crystal & system & functional & remark & reaction energy (each species adsorbed separately) [eV] \\
\hline
reaction Ru(C6H6)(tmm)* → Ru(CH2C(CH)CH2)(C6H6)* + H* on Ru(0001) & tmm: trimethylenemethane & rev-vdW-DF2 & this method puts whole depositions too far uphill & -2.59 \\
CH2NH(a) → CH2N(a) + H(a) on NiAl(110)-Al/Ni & - & r²SCAN+rVV10//rev-vdW-DF2 & not checked against measurements & -0.43 \\
splitting of chemisorbed CNH into adsorbed CN and a hydrogen adatom on Si-terminated MoSi2(112) with the tetragonal structure & - & RPBE//rev-vdW-DF2 & not checked against measurements & -0.63 \\
conversion of adsorbed Ti(CH3)Cl3 and adsorbed SiI3 into adsorbed Ti(CH3)Cl2 and adsorbed SiClI3 on Si-terminated C54-TiSi2(111) & - & optB88-vdW//rev-vdW-DF2 & this method puts whole depositions too far uphill; a pose that displaces a surface atom is lower & 1.26 \\